Formula; Symmetry; Method; Modulus of rigidity (Hill average) [GPa]; Young's modulus E in the Hill approximation [GPa]; Stiffness matrix element C11 [GPa]; Stiffness matrix element C12 [GPa]; Stiffness matrix element C13 [GPa]; Stiffness matrix element C33 [GPa]
Rb4 S1 Se1; P4/mmm; PET-MAD-S 1.6+D3(BJ) (machine-learned potential); 7.17; 18.90; 26.81; 13.81; 11.13; 29.78
Sc2NiAg; P4/mmm; PET-OMat-S (machine-learned potential); 35.05; 92.86; 133.1; 67.39; 69.77; 115.5